First-principles data

t-ZrO2 (001) slab in vacuum (P42/nmc, 6 cation layers), indexed on a 3.6 × 3.6 × 5.2 Å cell, with 1 HF taken up on each face per 26 Å² cell
functional: r2SCAN+rVV10
remark: not checked against measurements; the film left that phase as it relaxed, and what it became depends on the search; the bare film is only metastable
[E(slab + n HF) − E(bare slab) − n E(HF)]/n: -2.458 eV